formula & case & method & net spin on the atom (in its Voronoi cell) [electrons] \\
\hline
monoclinic zirconium(IV) oxide & chlorine atom occupying an oxygen lattice site neighboring a tantalum atom occupying a zirconium lattice site (ClO–TaZr), charge 0, spin 1, on the O site with 3 Zr at a mean 2.09 Å, about C1 symmetry, nucleus: Zr with 7 O at 2.05 to 2.28 Å, 3.19 Å from the atom with the most spin & r2SCAN on HSE06 geometries & 0.065 \\